DFT results

formula & method & thermal ionisation energy of the first trapped electron [eV] & effective electron correlation energy U [eV] & binding energy [eV] \\
\hline
defect complex of a threefold-coordinated vacancy and an adjacent titanium impurity in HfO$_{2}$ at Δμ(O) = −3 eV & r2SCAN (Freysoldt) & 1.84 & 0.376 & 0.436 \\